First-principles data

bond-order (force field) predicts that ordered CdSe₀.₆Te₀.₄ in Imm2 has a minimum optical phonon frequency ω_min at the Γ point (imaginary modes negative) of 43.56 cm^-1.
LDA predicts that Ti3Cu in Fm-3m (remark: doubtful) has a ΔHf of 0.06 eV per atom.
revPBE0 gives ZnGeAs₂ in Pna2₁ a theoretical VBM–CBM gap of 1.78 eV. As measured, ZnGeAs2 (I-42d) has a band gap of 1.16 eV (thermal gap, extrapolated to 0 K, conductivity).
PET-OMat-S (machine-learned potential) predicts that Zr₃NiAgCuAl₃ in P6̄ has a minimum optical phonon frequency ω_min at the Γ point (imaginary modes negative) of 120.0 cm^-1.
r2SCAN gives Hg₂ZnTe₃ in Imm2 an average volume per atom of 33.0 Å3/atom.
PBEsol predicts that Hf₂Nb₂Cu in I4/mmm has an electron-phonon resistivity at 300 K of 30.1 uOhm cm.
r2SCAN gives ordered CaS₀.₇₅Se₀.₂₅ in P4/mmm (at 0.5 GPa) a static dielectric constant κ of 10.9.
Stillinger-Weber (force field) gives Cd₄S₂SeTe in I4̄2m an average volume per atom of 27.7 Å3/atom.
PBEsol predicts that Hf₂PtAl₃ in Cmmm has a Debye temperature ΘD from the average sound velocity of 350.1 K.
r2SCAN predicts that Sr₂ZnO₂Br₂ in C2/m (-1% biaxial strain in the (100) plane) has an elastic strain energy of 0.945 meV atom⁻¹ and a mean biaxial stress (tension positive) of -0.700 GPa.
PBEsol gives ScSi2 in Cmcm a ΔHf of -0.62 eV per atom.
PBEsol predicts that CuBi₂VO₆ in C2/m has a N(E) within ~0.2 eV of EF of 0.260 states/eV per atom.